DFT results

KInS2 (No. 166) (-0.75% (0001) biaxial strain) was studied in HSE06@PBE, where its calculated electronic band gap equals 2.99 eV.
Within hybrid DFT (HSE06), ordered Ga0.5Al0.5N (No. 26) (uniaxial [010] strain of -2%) is found to have a calculated electronic band gap of 4.41 eV.
alpha-BeCl2 was studied in r2SCAN+D3(BJ), where its calculated electronic band gap equals 7.06 eV.
Within hybrid DFT (HSE06), SiGe3 (P-4m2) is found to have a calculated electronic band gap of 0.94 eV.